Simulation summary

crystal & system & functional & remark & result \\
\hline
TiCp(NMe2)3 adsorbed on α-cristobalite SiO2(101) with 4.9 single silanols per nm² & associative (non-dissociative) adsorption at 0.61 nm⁻² & rev-vdW-DF2//r²SCAN+rVV10 & the same calculation in r2SCAN+rVV10 missed its lab check & adsorption energy (negative if bound) -0.91 eV \\
GeCl4 adsorbed on Si(100)-(2×1), with one H on each dimer atom & coverage 0.85 per nm², intact & r²SCAN+rVV10 & not checked against measurements; at best metastable, as a reacted form is lower in r2SCAN+rVV10 & adsorption energy (negative if bound) -0.33 eV \\
CH3C(CH2)OH adsorbed on Co(0001) & - & optB88-vdW//rev-vdW-DF2 & the same calculation in rev-vdW-DF2 missed its lab check & adsorption energy (negative if bound) -1.08 eV; formation energy (against CH4(g), H2O(g) and H2(g)) 2.23 eV \\
EtSH adsorbed on TiN(111), with a full layer of O in the places of the next N & associative (non-dissociative) adsorption at 1.08 nm⁻² & rev-vdW-DF2 & not checked against measurements; an idealized termination & adsorption energy (negative if bound) -0.39 eV \\
EtSH adsorbed on a free monolayer of MoS2, with one top S in 16 missing & coverage 0.72 per nm², intact & r²SCAN+rVV10 & not checked against measurements & adsorption energy (negative if bound) -0.52 eV \\
HF on a-Al$_{2}$O$_{3}$ with 7.2 F per nm² & associative (non-dissociative) adsorption at 0.90 nm⁻² & RPBE-D3//r²SCAN+rVV10 & not checked against measurements; one small patch, and a learned potential made the glass; the surface is metastable, as it has a lower form; at best metastable, as a reacted form is lower in r2SCAN+rVV10; a bond of the surface opens & adsorption energy (negative if bound) -0.79 eV \\
H$_{2}$S on an a-HfO$_{2}$ surface with an OH density of 6.7 nm⁻² & associative (non-dissociative) adsorption at 0.84 nm⁻² & r²SCAN+rVV10 & not checked against measurements; one small patch, and a learned potential made the glass & adsorption energy (negative if bound) -0.63 eV \\
EtSH adsorbed on hydroxylated bixbyite In2O3(111), with 3.4 bridging OH per nm² & coverage 0.56 per nm², intact & HSE06-D3//r²SCAN+rVV10 & not checked against measurements; at best metastable, as a reacted form is lower in r2SCAN+rVV10 & adsorption energy (negative if bound) -0.87 eV \\
Ti(OiPr)4 adsorbed on hydroxylated bixbyite Y2O3(111), with 3.1 bridging OH per nm² & associative (non-dissociative) adsorption at 0.52 nm⁻² & r²SCAN+rVV10 & not checked against measurements & adsorption energy (negative if bound) -3.25 eV \\
SiF$_{2}$ on the mixed cobalt/silicon-terminated CoSi (100) surface & - & r²SCAN+rVV10//rev-vdW-DF2 & the same calculation in rev-vdW-DF2 missed its lab check; the slab's lower magnetic state isn't used & adsorption energy (negative if bound) -2.54 eV; formation energy (against HF(g), SiH4(g) and H2(g)) -3.40 eV \\
CHF$_{3}$ over fluorinated rutile TiO$_{2}$(110) bearing F at 5.2 nm⁻² in terminal and 5.2 nm⁻² in bridging sites & associative (non-dissociative) adsorption at 0.87 nm⁻² & ωB97M-V//r²SCAN+rVV10 & not checked against measurements; depends on the slab's thickness; the surface is metastable, as it has a lower form & adsorption energy (negative if bound) -0.25 eV \\
acetic acid adsorbed on hydroxylated monoclinic ZrO2(-111), with 4.5 bridging OH per nm² & associative (non-dissociative) adsorption at 0.75 nm⁻² & RPBE-D3//r²SCAN+rVV10 & not checked against measurements; at best metastable, as a reacted form is lower in r2SCAN+rVV10; a bond of the surface opens & adsorption energy (negative if bound) -1.24 eV \\
H2 adsorbed on Ru(0001) precovered with 1.3 chd per nm² & 1.59 nm² cell, chd: 1,3-cyclohexadiene & optB88-vdW//rev-vdW-DF2 & the same calculation in rev-vdW-DF2 missed its lab check on clean surfaces; the search may have missed a lower arrangement of the layer & adsorption energy (negative if bound) -0.38 eV \\
hexafluoroacetylacetone (enol) adsorbed on bare Mo(110) & coverage 0.89 per nm², intact & r²SCAN+rVV10 & this method missed its lab check & adsorption energy (negative if bound) -3.65 eV \\
HBr on unpassivated, bare Ir(111) & associative (non-dissociative) adsorption at 0.98 nm⁻² & r²SCAN+rVV10 & this method missed its lab check; at best metastable, as a reacted form is lower in r2SCAN+rVV10 & adsorption energy (negative if bound) -0.47 eV \\
Zr(NMe2)4 adsorbed on amorphous Si3N4 with 4.3 NH2 and 4.3 NH per nm² & associative (non-dissociative) adsorption at 0.86 nm⁻² & RPBE-D3//r²SCAN+rVV10 & not checked against measurements; partly dissociated, with a bond stretched by over 18%; one small patch, and a learned potential made the glass; the surface is metastable, as it has a lower form; a bond of the surface opens & adsorption energy (negative if bound) -1.88 eV \\